Simulation summary

formula	space group	case	theory	remark	result
a shorted capacitor of tetragonal (P4mm) PbZr0.5Ti0.5O3 (001) between TiN(001) electrodes	-	17 cation planes thick, ending in PbO, ordered alloy, rock-salt TiN strained to fit the film, abrupt single-domain model, at the interface that the polarization points toward	r2SCAN+rVV10	not checked against measurements; the electrode is strained by up to 5.5%	number of contacts from film Pb to electrode Ti, normalized by interface area 6.3 per nm²; minimum Pb(film)–Ti(electrode) interatomic distance d_min 2.90 Å; average Pb(film)–Ti(electrode) contact distance 2.90 Å
an O vacancy near the interface of Al2O3 on In-terminated InAs(001)	-	0.4 Å into the amorphous Al2O3 from interface 1, the upper cation-terminated (001) face of InAs against Al2O3, total charge 0, reaction: the O vacancy + H2 → 2 H on its cations	r²SCAN	one path at one site in one model; the H2 is bound to the site; an end point may not be fully relaxed; may include a change elsewhere in the stack; the path dips below its start; the reactants have a lower arrangement; only H's modes are counted, with one too many at the saddle; not checked against measurements	ΔE_ZPE‡ (forward, H) -0.090 eV; ZPE correction to the forward barrier (D) -0.064 eV; zero-point energy correction to the reverse barrier for hydrogen 0.001 eV; ZPVE correction to the reverse reaction barrier with D 0.000 eV; change in reaction energy due to zero-point energy, for hydrogen -0.090 eV; ZPE correction to the reaction energy (D) -0.064 eV
SiO2(101) (α-cristobalite, single SiOH: 4.9 nm⁻²)	-	surface O atom (bonded to Si, and to V of the adsorbate; 0.3 Å below the adsorbate-free surface's top heavy atom) beside the adsorbed product of the step O-H* + VO(OiPr)3 → O-V(OH)(OiPr)3*, areal coverage of 0.61 per square nanometer	HSE06 ΔSCF on r2SCAN+rVV10 geometries	its lab check passed, but had no case like this; the product may have lower forms	O 1s core-level binding energy (CLBE, from the surface's pre-adsorption vacuum level, aligned to one measured peak) 536.66 eV; binding energy offset of the oxygen 1s photoemission peak from the substrate's own peak -1.30 eV
amorphous oxide with a metal composition of In:Ga:Zn = 2:1:2	-	O atom (of a hydroxyl; neighbours Zn at 1.99 Å (which has 4 O), Ga at 2.05 Å (6 O), Zn at 2.08 Å (5 O); H at 0.969 Å; 0.97 Å from the defect) at interstitial H (charge +1; as a hydroxyl; nearest metals Zn at 2.3 Å, Ga at 2.5 Å, Zn at 2.5 Å, In at 2.7 Å and Ga at 2.9 Å), 1 eV line broadening, absolute energy scale set by the measured peak of ZnO	r2SCAN with half a core hole	not checked against measurements; a learned potential made the glass	cross section at the 1st of 2 maxima in the O K-edge NEXAFS spectrum 1.26 Mb; O K-edge XAS intensity at the top of peak 2 of 2 (as a cross section) 1.03 Mb
GaAlAs2 (P-4m2) with Si on 3.12% of the As sites (6.8×10²⁰ cm⁻³)	-	ordered alloy, periodic array of neutral dopants, at the undoped r2SCAN lattice, no spin-orbit coupling	LAK on r2SCAN geometries	the same calculation in HSE06 missed its lab check	calculated ΔEg on doping (host-like band edges) -0.069 eV
gas-phase dissociation IrCp(vtms)(CO)⁻ → Ir(vtms)(CO)⁻ + Cp	-	vtms: vinyltrimethylsilane	ωB97M-V//ωB97X-D3(BJ)	not checked against measurements; the ion is at best metastable; a dipole-bound anion wouldn't show in this basis	0 K dissociation energy 2.29 eV
corundum (aluminum(III) oxide)	-	V_O–V_O, net magnetization 0 μB (q = 0), 1 μB (q = -1)	HISS	such values missed their lab check	emission FWHM at 0 K for hole capture in charge state -1 0.65 eV
pristine Cu2O (111) facet	-	O atom (bonded to C, and to Cu of the surface) of intact adsorbed acetic acid, areal coverage of 0.81 per square nanometer	r2SCAN ΔSCF on r2SCAN+rVV10 geometries	not checked against measurements; another termination may be more stable; the surface is metastable, as it has a lower form; includes a rearrangement of the slab	EB(O 1s) − EB(O 1s, O bonded to C in AcOH gas) -0.17 eV; initial-state contribution to the oxygen 1s chemical shift from oxygen bonded to carbon in AcOH vapour 1.99 eV; screening contribution to the O 1s binding energy shift with respect to O bound to C in gaseous AcOH -2.16 eV
clean (0001) surface of β-Si3N4	-	surface Si atom (bonded to 3 N, and to N of the adsorbate; 0.3 Å below the adsorbate-free surface's top heavy atom; one of 3 alike) beside intact adsorbed ZrCp(NMe2)3, areal coverage of 0.67 per square nanometer	r2SCAN ΔSCF on r2SCAN+rVV10 geometries	its lab check passed, but had no case like this; the surface is metastable, as it has a lower form; partly dissociated, with a bond stretched by over 18%	Si 2p3/2 core-level binding energy (CLBE, from the surface's pre-adsorption vacuum level, aligned to one measured peak) 107.03 eV; binding energy offset of the silicon 2p3/2 photoemission peak from the substrate's own peak 0.22 eV; ΔBE_initial(Si 2p3/2) vs. substrate peak 0.30 eV; relaxation contribution to the Si 2p3/2 chemical shift with respect to the substrate peak -0.08 eV
bare Co(0001) surface	-	Br atom (bonded to 3 Co of the surface; one of 2 alike) of reacted Br2 (split into 2 × Br (on Co)), areal coverage of 1.19 per square nanometer	r2SCAN ΔSCF on r2SCAN+rVV10 geometries	other products may be lower	Br 3d5/2 BE (vs. EF, one-point calibration to experiment) 69.03 eV
IrO2	P42/mnm	Fe on Ir's site	optB86b-vdW on r2SCAN geometries	-	atomic magnetic moment of iron 1.05 μ_B
amorphous InGaZnO4 surface model (OH coverage = 6.9 nm⁻²)	-	band of the bend of OH bonded to In and Zn (mixed with the Ga-O stretch of O bonded to Ga and Si; the lower in wavenumber of 2 such; one mode per cell) at the reacting site after the step O-H* + O-SiH2(NHtBu)* → (O)2SiH2* + tBuNH2 (earlier: SiH2(NHtBu)2 binds at O-H and loses NHtBu as tBuNH2), simulation cell of 1.2 nm²	r2SCAN+rVV10	such values missed their lab check in r2SCAN+rVV10; one small patch, and a learned potential made the glass; the product may have lower forms; less sure, as it couples to atoms that were held	harmonic frequency 536 cm^-1